Computed values

1. Ra2P [R-3m]: r2SCAN+D4 energy of formation -0.88 eV per atom
2. V3Pd [P4/nmm]: r²SCAN energy of formation -0.16 eV per atom
3. Ca2OSe [Pmmm]: r²SCAN energy of formation -2.66 eV per atom
4. FeNi15Zn4 [P-1]: r²SCAN energy of formation -0.04 eV per atom
5. Zn19Hf3Zr16NbN40 [Cm]: r²SCAN energy of formation -1.09 eV per atom
6. Pb6S5 [C2/m]: r2SCAN+rVV10 energy of formation -0.51 eV per atom
7. Ti5Hg4 [P4/nmm]: r²SCAN energy of formation -0.06 eV per atom
8. Ca2Sc8N9 [R-3m]: r²SCAN energy of formation -1.94 eV per atom